Calculated properties

According to r2SCAN+rVV10, P6/mmm NbB2(10-11) on P63mc CdSe(0001)A has a shortest nearest-neighbour distance across the interface of 2.06 Å and an interface dipole (ID) of 0.26 eV.
At the HSE06 + spin-orbit coupling level, Mg0.375Cd0.1875Zn0.4375O/ZnO on ZnO(10−10) (remark: this method failed a lab check: barrier for holes) shows a VBM of Mg0.375Cd0.1875Zn0.4375O relative to ZnO of -0.188 eV.
At the r2SCAN+rVV10 with HSE06 band edges level, monolayer InSe on Pb(100) (remark: this method failed a lab check: a barrier's change between two contacts, against spectra) shows a Schottky barrier Φ_n of 0.153 eV and a Schottky barrier Φ_p of 2.259 eV.
According to r2SCAN+rVV10, Im-3m Ta(110) deposited on F-43m CdSe(110) has a shortest nearest-neighbour distance across the interface of 2.56 Å and an interface dipole (ID) of 0.28 eV.